Computed values

Within HSE06+D3(BJ), C6H7NO3 (P21/m) (at 1.5 GPa) is found to have a calculated smallest direct gap of 4.344 eV.
Within HSE06, orthorhombic cesium indium telluride CsInTe2 (Ama2, No. 40) is found to have a calculated smallest direct gap of 2.370 eV.
orthorhombic La4HF3Cl8 (Imm2, No. 44) (at 1 GPa) was studied in HSE06+D3, where its calculated smallest direct gap equals 5.561 eV.
Within HSE06, rhombohedral SnGe12Si (R3m, No. 160) (at 6 GPa) is found to have a calculated smallest direct gap of 0.450 eV.